monoclinic zirconia (No. 14), manganese replacing zirconium (MnZr) / HSE06 hybrid DFT (remark: this method missed its lab check on levels) / emission width at 300 K (hole capture at charge -2) 0.75 eV
layered hexagonal (held flat) ZnO with Ca on 33.3% of the cation sites, stress-free, one quasi-random Zn32Ca16O48 cell / r2SCAN meta-GGA (remark: not checked against measurements) / lattice constant a 3.591 Å / lattice constant c 4.613 Å
adsorbate-free Co(0001), surface Co atom (bonded to 9 Co, and to N of the adsorbate; level with the adsorbate-free surface's top heavy atom; one of 2 alike) beside reacted NF3 (split into N (on Co) and 3 × F (on Co)), coverage 1.19 per nm² / PBEsol ΔSCF on r2SCAN+rVV10 geometries (remark: its lab check passed, but had no case like this; other products may be lower; about the mean of a spin-split line) / core-level Co 2p3/2 binding-energy shift (relative to the substrate's own line) 0.17 eV
gas-phase ion-pair formation e⁻ + SnH3(OiPr) → SnH3⁻ + OiPr⁺ (rearranged) + e⁻ / r2SCAN-D4//ωB97X-D3(BJ) (remark: not checked against measurements) / thermochemical threshold energy at 0 K 6.94 eV